DFT results

Task: estimate the hybrid DFT (HSE06) result for WRu3 (P4/mmm, tetragonal).
Answer: V/N 13.9 Å³/atom

Q: What does r2SCAN-L give for ZrMoN2 (P312)?
A: The heat of formation is -1.01 eV per atom.

Q: What does PET-OMat-S (machine-learned potential) give for VRuNiAu (Pmmm, orthorhombic)?
A: The minimum optical phonon frequency ω_min at the Γ point (imaginary modes negative) is -60.23 cm^-1.

Q: What does DFT (PBEsol) give for CoRh3Si8 (Pm-3m, cubic)?
A: The K0 is 171 GPa.

Task: estimate the DFT (r2SCAN) result for ordered Pb2HgSe2Te0.5S0.5 (Cm, monoclinic).
Answer: V/N 34.2 Å³/atom

Task: estimate the SG4 result for ordered LuNiGe0.5Si0.5 (P-6m2, hexagonal) (using the La2Ni2GeSi cell parameters).
Answer: DOS near EF (about ±0.2 eV) 0.840 states/eV per atom

Q: What does DFT (PBEsol) give for ordered Ga0.5Al0.5P (I-42d, tetragonal) (-1.5% (001) biaxial strain)?
A: The V/N is 19.9 Å³/atom.

Q: What does hybrid DFT (HSE06) give for NbAgCo4 (F-43m, cubic) (remark: doubtful)?
A: The net spin moment is 1.00 μB/atom.

Task: estimate the DFT (PBEsol) result for FrLiHgS2 (I-4m2) (+1.5% shear strain between [110] and [001]) (remark: doubtful).
Answer: static dielectric constant 13.8

Task: estimate the vdW-DF2 result for CdIn2GeN4 (I-42m, tetragonal).
Answer: theoretical Eg 0.00 eV

Q: What does DFT (r2SCAN) give for In2Ga3Al2P7 (R3m, rhombohedral)?
A: The density ρ is 3.850 g/cm³, the mean NN distance is 2.393 Å, the lattice parameter a is 3.949 Å, the unit-cell parameter c is 67.97 Å and the P-site bond length averaged over the 4 nearest neighbours is 2.423 Å.

Q: What does DFT (PBEsol) give for Mg2YCo2 (I4/mmm, tetragonal)?
A: The V/N is 17.6 Å³/atom.